First-principles data

[r²SCAN] Ta3As (Pm-3n): formation energy = -0.21 eV/atom
[r²SCAN] RbMgTlF4 (I4mm), +1.2% biaxial strain in the (001) plane: strain normal to the (001) plane = -0.960 %
[r²SCAN] Cs2HfCl4Br2 (C2/m), +2% biaxial strain in the (100) plane: static dielectric constant = 7.2
[r²SCAN] Cd3Nb2O8 (C2/m): calculated band gap = 3.56 eV